{"formula": "Sc3Pt2In(101) surface", "sg": "No. 123", "case": "slab thickness = 6.3 Å", "xc": "r2SCAN meta-GGA", "mean distance to the nearest neighbour [Å]": 2.704, "distance between the film's outermost nuclei [Å]": 4.989, "shortest distance between two atoms [Å]": 2.562}
{"formula": "Sc3ZrO", "sg": "No. 221", "xc": "mBEEF", "density of states within about 0.4 eV of the Fermi level [states/eV per atom]": 1.273}
{"formula": "Ca2BiAs", "sg": "P4/mmm", "case": "(110) surface, 7.5 Å film", "xc": "DFT (PBEsol)", "work function [eV]": 3.76}
{"formula": "La2Ir5Ni5", "sg": "No. 47", "case": "Ag_Ir (next to 4 Ir and 4 Ni), 20% Ag doping", "xc": "HSE03", "density of states within about 0.4 eV of the Fermi level [states/eV per atom]": 0.688}